Calculated properties

Calculations on a W substitutional on Si (W(Si)) in 4H-SiC (4H, Si(k) site, q = +1, S = 1/2, approx. Cs symmetry) with PBEsol on HSE06 geometries yield a net spin on all the C atoms of 0.19 electrons, a net spin on all the Si atoms of 0.20 electrons and a net spin on all the W atoms of 0.61 electrons.